{"compound": "ZnInGaO4", "space_group": "R3m", "system": "Na on Zn's site, ordered model, charge -1, no free-carrier scattering, 1e20 defects/cm³", "method": "r2SCAN + T-matrix and Boltzmann transport", "remark": "this method missed its lab check on dopants that give free carriers; the change in the bonds probably reaches beyond the atoms calculated; the real, disordered material conducts heat much less well", "average phonon-defect relaxation rate 1/τ at 1.5 THz, mass mismatch only [ns⁻¹]": 0.21}
{"compound": "polar orthorhombic (Pca21) ZrO2 with Ho on 12.5% of the cation sites and compensating vacancies on 3.12% of the O sites", "system": "stress-free, one quasi-random Zr28Ho4O62 cell, single domain, axis 1 the long one and 3 along the polarization as counted from fluorite", "method": "DFT-LDA", "remark": "not checked against measurements; a more distorted form of the stress-free polar phase is lower", "elastic tensor component C44 [GPa]": 68, "elastic tensor component C55 [GPa]": 69, "elastic tensor component C66 [GPa]": 101}
{"compound": "free-standing (001) slab of antipolar orthorhombic (Pbca) Hf₀.₅Zr₀.₅O₂ with 6 cation layers", "system": "indexed on a 10.0 × 5.2 × 5.1 Å cell, Hf and Zr in alternate planes, bare, doped with 1 La for Hf and 1 interstitial H per 53 Å² cell, dopants in the middle layers", "method": "LDA on r2SCAN+rVV10 geometries", "remark": "not checked against measurements; includes a rearrangement of a face", "dopant formation energy with H₂O and hexagonal La₂O₃ as sources and monoclinic HfO₂ as sink [eV per La]": 0.138, "magnitude of the change in the vacuum-level step ΔE_vac due to doping [eV]": 0.17}
{"compound": "InP(110) at zero adsorbate coverage", "system": "etch step *InCl + Cl2(g) → *InCl-Cl + Cl (on 1 P), where Cl is shared with In (Cl2 splitting its Cl-Cl bond; once the site has reacted with 1 Cl2), surface area of 1.47 nm² per cell", "method": "r2SCAN+rVV10", "zero-point energy correction to the pre-reaction adsorption energy [eV]": 0.03, "ZPE correction to the reaction energy (separated reactants → product) [eV]": 0.02}
{"compound": "GaN", "system": "N-on-Ga antisite (N_Ga), charge -2, spin 1, about C1 symmetry, nucleus: Ga with 4 N at 1.93 to 1.96 Å, 5.55 Å from the atom with the most spin", "method": "HSE06 hybrid DFT", "remark": "the state is in doubt; the ground state is unsure; the isotropic part lacks core polarization", "principal value of A(⁶⁹Ga) closest to zero [MHz]": 7.29, "⁶⁹Ga A-tensor eigenvalue of intermediate magnitude [MHz]": 7.45, "⁶⁹Ga principal hyperfine coupling constant (largest in magnitude) [MHz]": 9.03}
{"compound": "gaseous MgCl(OtBu)", "system": "name: (tert-butoxo)chloromagnesium", "method": "G0W0@ωB97X-D3(BJ)//ωB97X-D3(BJ)", "remark": "not checked against measurements", "ionization energy of occupied level 14, counted from the highest, degenerate levels grouped [eV]": 29.7}
{"compound": "initially bare Mo(110), then modified (added N: 7.2 per nm²)", "system": "recoil ejection of MoN from the surface, kick along the outward normal to the group MoN as a whole with ligands that it shared with its neighbours, which has 10 Mo-Mo, 1 Mo-N and 2 N-Mo bonds to the surface and whose Mo lies 1.01 Å below the highest atom, 0.84 nm² cell at 0 K", "method": "PBEsol on r2SCAN geometries", "remark": "the same calculation in r2SCAN missed its lab check on differences between elements' cohesive energies", "unrelaxed removal energy of neutral MoN (all atoms fixed) [eV]": 12.94}
{"compound": "amorphous 2:1:3 indium-gallium-zinc oxide", "system": "O atom (bonded to 2 In and 2 Zn; 3.37 Å from the defect) at an O vacancy holding two H (charge 0; as two H on metals; the missing O was bonded to 4 In; nearest metals In at 2.2 Å, In at 2.3 Å, In at 2.4 Å, In at 2.8 Å and Zn at 3.0 Å)", "method": "r2SCAN meta-GGA", "remark": "such values missed their lab check; a learned potential made the glass; the sign means little, as η is near 1", "NQCC C_Q for ¹⁷O [MHz]": -1.59, "asymmetry parameter of the nuclear quadrupole interaction": 0.95}
{"compound": "CoAl", "space_group": "Pm-3m", "system": "(111) surface, 16.3 Å slab, with a stepped cut in a cell of 3.99 × 6.91 Å", "method": "r2SCAN meta-GGA", "work function [eV]": 4.61}
{"compound": "Si", "system": "Se-Ga pair (Se_Si–Ga_Si), charge 0, spin 1/2, about C3v symmetry, nucleus: Se with 3 Si at 2.49 Å and 1 Ga at 2.63 Å, part of the defect, 2.49 Å from the atom with the most spin", "method": "r2SCAN on HSE06 geometries", "remark": "probably depends on the cell's size; the isotropic part lacks core polarization; in a test radical the isotropic part was over 25% off the all-electron value", "Fermi contact hyperfine parameter a of ⁷⁷Se [MHz]": 1212, "axial part b of the ⁷⁷Se hyperfine interaction (A∥ = a_iso + 2b) [MHz]": 16.0}
{"compound": "GaP", "system": "P self-interstitial (Pᵢ), net magnetization 0 μB (q = +1), 1 μB (q = 0), metastable geometry for q = 0", "method": "DD-r2SCAN", "remark": "such values missed their lab check", "E_em^vert (e⁻ capture, initial q = +1) [eV]": 0.39, "optical ionization energy (vertical) for electron detrapping from charge 0 [eV]": 1.31, "vertical PL energy, valence band hole captured by the defect at q = 0 [eV]": 1.04, "vertical absorption energy for exciting a valence band electron to the defect at charge +1 [eV]": 1.96}
{"compound": "AlSc", "space_group": "Pm3̄m", "system": "freestanding 0.84 nm thick membrane with (100) surface orientation, made, 5 atomic layers, Al-terminated on both sides, T = 300 K, transport along [011]", "method": "r2SCAN meta-GGA", "remark": "not checked against measurements", "conductance per unit width in the ballistic limit [G₀/nm]": 5.46, "ballistic conductance per unit cross-sectional area [×10¹⁵ S/m²]": 0.501, "specific ballistic conductance (G/A) divided by its bulk value": 1.30, "ratio of electrical conductivity to that of the bulk for a common constant relaxation time": 1.28}
{"compound": "monoclinic HfO2", "space_group": "P21/c", "system": "Ca on Hf's site next to Nb on Hf's site, charge 0, spin 1/2, about C1 symmetry, nucleus: Ca with 7 O at 2.21 to 2.40 Å, part of the defect, 2.27 Å from the atom with the most spin", "method": "r2SCAN on HSE06 geometries", "remark": "this charge is never the stable one; the isotropic part lacks core polarization", "a_iso for calcium-43 [MHz]": 1.19, "anisotropic ⁴³Ca hyperfine constant b (A∥ = a + 2b) [MHz]": -0.48}
{"compound": "beta-N₄Si₃", "system": "vanadium at the Si position, charge -2, spin 3/2, about Cs symmetry, nucleus: N with 2 Si at 1.66 Å and 1 V at 2.00 Å, 2.0 Å from the atom with the most spin", "method": "DD-PBE0 on HSE06 geometries", "¹⁴N isotropic hyperfine coupling constant [MHz]": -3.78, "¹⁴N dipolar HFCC A_dip (A∥ = A_iso + 2A_dip) [MHz]": -0.06, "C_Q(¹⁴N) [MHz]": 1.40, "N↑ − N↓ in the atom's Voronoi cell [electrons]": 0.054}
{"compound": "hydrolysis of the Ge–Si bond in the SiGe cluster model GeH₂(SiH₃)-SiH₃ by H2O in aqueous solution", "system": "with 1 more explicit water, in pure H2O, direct path bypassing any adduct", "method": "B3LYP-D4/C-PCM", "remark": "this method missed its lab check; ωB97M-V's barriers for Ge and SiGe are far above those from measured etch rates", "Gibbs free energy rise ΔG (25 °C, between the two barrier-defining points of ωB97M-V) [kJ/mol]": 212.7}
{"compound": "diamond(111), with one H on each top C atom, after replacing 13.7 H per nm² by Cl", "system": "removal of one surface atom as CCl(g), surface area of 0.88 nm² per cell", "method": "RPBE//r2SCAN+rVV10", "remark": "not checked against measurements; an upper bound; its electronic state is in doubt; this coverage is unstable against its neighbours, or a lower structure was missed", "E_rem, lowest value among the sites found, any ligands sourced from the surface [eV]": 4.10}
{"compound": "gaseous NbF4(NHtBu)", "system": "name: (tert-butylamido)tetrafluoroniobium", "method": "binary-encounter-Bethe (BEB) theory on G0W0 levels//ωB97X-D3(BJ)", "remark": "not checked against measurements", "total electron impact ionisation cross-section at 100 eV [Å²]": 21.6, "total electron impact ionisation cross-section at 200 eV [Å²]": 18.4, "total electron impact ionisation cross-section at 500 eV [Å²]": 11.5, "total electron impact ionisation cross-section at 1000 eV [Å²]": 7.11}
{"compound": "initially bare monoclinic ZrO2(-111), after adsorbing 10.5 HBr per nm²", "system": "reaction HBr(g) → HBr(surface, split or whole), 1.33 nm² cell", "method": "r2SCAN+rVV10", "remark": "not checked against measurements; a rebuilt layer, which a real surface needn't reach", "mean differential reaction energy over the range from zero to this coverage [eV]": -0.99, "coverage-averaged reaction energy, 6.8 nm⁻² → this coverage [eV]": -0.13}
{"compound": "Al(C₂H₅)₂(acac) adsorbed on Al-terminated NiAl(100)", "system": "acac: acetylacetonate", "method": "optB88-vdW//rev-vdW-DF2", "remark": "the same calculation in rev-vdW-DF2 missed its lab check", "energy of adsorption (negative = exothermic) [eV]": -3.36, "formation energy relative to Al(s), CH₄(g), H₂O(g) and H₂(g) [eV]": 2.48}
{"compound": "homogeneous gas-phase protolytic reaction between W(CH₃)₅Cl and HCl producing W(CH₃)₄Cl₂ and CH₄", "method": "PBE0-D3(BJ)//ωB97X-D3(BJ)", "remark": "the same calculation in ωB97M-V missed its lab check on transition metals' reaction enthalpies", "ΔH of reaction at 298 K [kJ/mol]": -136.1}
{"compound": "Al–Cl bond cleavage in surface-bound Al(CH₃CH(CH₂)CH₃)2Cl, giving adsorbed Al(CH₃CH(CH₂)CH₃)2 and adsorbed Cl, on Al-terminated D023 ZrAl₃(110)", "method": "r2SCAN+rVV10//rev-vdW-DF2", "remark": "the same calculation in rev-vdW-DF2 missed its lab check", "activation energy from the adsorbed reactant [eV]": 0.15, "transition-state energy relative to the gas-phase reactant [eV]": -1.62}
{"compound": "amorphous Ti60Si15C25", "system": "melt-quenched", "method": "r2SCAN on PBEsol geometries", "remark": "some light atoms bonded to each other; a learned potential made the glass", "density of states at the Fermi energy N(E_F) [states/(eV atom)]": 0.64}
{"compound": "gaseous InMe2(OSiH3)", "system": "name: dimethyl(siloxo)indium", "method": "binary-encounter-Bethe (BEB) theory on G0W0 levels//ωB97X-D3(BJ)", "remark": "not checked against measurements", "⟨σ_ion v⟩ for Maxwellian electrons at kT_e = 2 eV [m³/s]": 3.7e-16, "⟨σ_ion v⟩ for Maxwellian electrons at kT_e = 3 eV [m³/s]": 3.2e-15, "⟨σ_ion v⟩ for Maxwellian electrons at kT_e = 5 eV [m³/s]": 2.2e-14, "⟨σ_ion v⟩ for Maxwellian electrons at kT_e = 10 eV [m³/s]": 1.2e-13}
{"compound": "the gas-phase protolysis Ni(Me-amd)2 + HCOOH → Ni(Me-amd)(HCOO) + HMe-amd", "system": "HMe-amd: N,N'-dimethylacetamidine, Me-amd: N,N'-dimethylacetamidinate", "method": "ωB97M-V//ωB97X-D3(BJ)", "remark": "spin-contaminated", "Eckart transmission coefficient for the highest-energy transition state at 100 °C": 1, "Eckart transmission coefficient for the highest-energy transition state at 200 °C": 1, "Eckart transmission coefficient for the highest-energy transition state at 300 °C": 1, "Eckart transmission coefficient for the highest-energy transition state at 400 °C": 1}
{"compound": "Si₂Ti", "space_group": "P6₂22", "system": "C40 structure, (0001)[1̄21̄0] shear, all other stress components relaxed", "method": "RPBE", "true shear stress at a shear strain of 21% [GPa]": 13.1, "true shear stress at a shear strain of 24.5% [GPa]": 14.7}
{"compound": "splitting of AlH(CH₃)₂* into AlH(CH₃)* and CH₃* on the aluminum-terminated (001) face of theta-CuAl₂ after preadsorption of 9.6 chlorine atoms per square nanometer", "system": "in-plane cell area 1.46 nm²", "method": "RPBE//rev-vdW-DF2", "remark": "the layer has a lower arrangement that the search missed; the barrier may be too high, as the path starts above the reactants' lowest state; the surface itself rearranges; the layer rearranges into a higher form than its reference, and a lower one may exist; may include a further rebuilding of the surface; any barrier to entering the layer is left out", "transition-state energy relative to the gas-phase reactant [eV]": 0.99}
{"compound": "SiH₃SiHSiH₃ adsorbed at 2.9 CH₂CHCH₂ nm⁻² precoverage on the Ni-terminated δ-Ni₂Si(100) surface (axes b<a<c)", "system": "in-plane cell area 1.05 nm²", "method": "rev-vdW-DF2", "remark": "the layer rearranges into a higher form than its reference, and a lower one may exist; an adsorbate has partly split; an adsorbed state may be short-lived", "q_Bader(ads) [e]": 0.22, "ΔWF on adsorption [eV]": 0.20, "largest harmonic frequency of the adsorbed species [cm^-1]": 2157}
{"compound": "AlN (wurtzite), Li content 8.33% and Ti content 16.7% of cation sites", "system": "stress-free, single Al₃₆Ti₈Li₄N₄₈ special quasirandom structure, lowest-barrier path found without constraints for polarization reversal in 48 formula units", "method": "r2SCAN+rVV10", "remark": "not checked against measurements", "ferroelectric switching barrier [meV per formula unit]": 65.8}
{"compound": "N₂OSi₂", "space_group": "Cmc2₁", "system": "C at the N position (C_N), overall spin moment 1 μB when the defect charge is 0, 0 μB when it is -1", "method": "r2SCAN meta-GGA", "remark": "from an extrapolated curve; such barriers missed their lab check, and real ones can be far lower", "classical hole trapping barrier from configuration-coordinate potential energy curves, defect charge -1 before capture [eV]": 0.42}
{"compound": "bare Cu(111)", "system": "one impact of a neutral 25 eV Kr atom, incident along the normal, aimed at a point 0.1 Å from the highest Cu atom, on a line that passes 0.10 Å from Cu at the top and 1.36 Å from Cu 2.1 Å below the top, slab at 0 K, at the moment of the greatest force on the projectile", "method": "r2SCAN meta-GGA", "remark": "not checked against measurements; one trajectory, not a mean", "PE vs. resting slab + distant projectile [eV]": 12.21}
{"compound": "formation of COOH* and H* from HCOOH* on the Rh(211) slab with EtCp preadsorbed at a surface density of 1.7 nm⁻²", "system": "in-plane cell area 1.78 nm²", "method": "optB88-vdW//rev-vdW-DF2", "remark": "the same calculation in rev-vdW-DF2 missed its lab check on clean surfaces' barriers; the clean surface's cell may differ in width", "change in transition-state energy from the clean surface, with both energies relative to the gas [eV]": -0.02}
{"compound": "cristobalite-like GeSe2", "space_group": "I-42d", "system": "Be on Ge's site", "method": "r2SCAN+rVV10 with HSE06 band edges + a polaron self-interaction correction", "remark": "a charge may not be stable", "ZPL position for electron capture by a center of charge -1 [eV]": 1.23, "Franck–Condon relaxation energy on electron trapping by the -1 charge state [eV]": 0.60, "mean phonon energy of the q → q − 1 electron-capture transition with q = -1 [meV]": 26, "lower bound on the Huang–Rhys factor S for electron capture in charge state -1": 23.3, "classical activation energy for non-radiative electron capture by a centre of charge -1 [eV]": 0.17, "spectral width of the emission at room temperature (e⁻ capture, initial q = -1) [eV]": 0.43}